Computed values

Task: estimate the vdW-DF-cx result for the (110) face of Heusler AlFe₂Mn (Fm3̄m) (6.0 Å thick layer) (remark: not the ground state; doubtful: it includes the strain energy of another functional's geometry).
Answer: γ_surf 3.2 J m-2

Task: estimate the DFT (LDA) result for the (100) face of AsSZr (Immm) (7.2 Å thick layer).
Answer: vacuum work function 4.5 eV

Q: What does rVV10 give for a neutral tin antisite on the sulfur site (site 4 of 6) in Mo₂S₆Sn (P3m1) (supercell size: 36 atoms)?
A: The theoretical energy of the lowest unoccupied state relative to the highest occupied state is 0.047 eV.

Q: What does hybrid DFT (HSE06) give for CuPd₆Zn₂ (Fmmm)?
A: The theoretical E_gap is 0.0 eV.

Task: estimate the WC result for the (010) face of Co₂La₆N (C2/m) (3.8 Å thick layer).
Answer: DOS within ~0.2 eV of EF 1.268 states/eV per atom

Task: estimate the MS-B86bl result for a mercury-for-copper substitution (site 2 of 2) in permingeatite (Cu₃SbSe₄) (1-in-12 replacement).
Answer: DOS within ~0.4 eV of EF 0.345 states/eV per atom

Task: estimate the TASK result for a 2D sheet of BrHHfS (remark: doubtful).
Answer: conduction band minimum below the vacuum level 3.8 eV

Task: estimate the hybrid DFT (HSE06) result for a carbon-for-germanium substitution (site 1 of 5) in Ge₅Si₂Sn₅ (P3m1) (1-in-15 replacement).
Answer: theoretical energy of the lowest unoccupied state relative to the highest occupied state 0.053 eV

Task: estimate the DFT (r2SCAN) result for a neutral zinc antisite on the silver site in AgZnZr₄ (P4/mmm) (24-atom supercell, elemental reference states).
Answer: formation energy -0.1 eV

Q: What does DFT (r2SCAN) give for the (110) face of Co₄Hf₅Pd (P4/mmm) (8.8 Å thick layer)?
A: The γ_surf is 2.0 J m-2.

Q: What does HSE06+D3 give for a 2D sheet of HRhS₂ (Pmn2₁) (2 monolayers)?
A: The cleaving energy is 0.3 J m-2.

Q: What does DFT-PBEsol give for a neutral scandium antisite on the copper site in AlCu₄Sc (F4̄3m) (24-atom supercell, elemental reference states)?
A: The formation energy is 1.5 eV.

Task: estimate the GAM result for Hf substituting for La (site 1 of 2) in La3TiPd12 (P4/mmm) (1 in 6).
Answer: energy of substitution 0.2 eV

Task: estimate the r2SCAN+rVV10 result for a manganese-for-germanium substitution (site 2 of 2) in α-trigermanium tetranitride (1-in-12 replacement).
Answer: cell spin magnetic moment 3 μ_B and maximum local spin moment 2.493 μ_B

Task: estimate the hybrid DFT (HSE06) result for C4A3 (Ca₄Al₆O₁₃) (I4̄3m).
Answer: theoretical widest band gap in the vicinity of the Fermi level 5.545 eV and theoretical energy of the lowest unoccupied state relative to the highest occupied state 5.545 eV

Q: What does hybrid DFT (HSE06) give for alpha-cristobalite germanium(IV) oxide (P4₁2₁2)?
A: The lattice parameter a is 5.093 Å, the unit cell dimension c is 7.225 Å, the calculated density is 3.708 g/cm³, the mean nearest-neighbour distance is 1.738 Å and the shortest interatomic distance d_min is 1.738 Å.
In experiments on it, a = 4.99, c = 7.06 Å (α-cristobalite type). In experiments on GeO2 (tetragonal, P42/mnm), the density is 6.239 g/cm³ (298 K).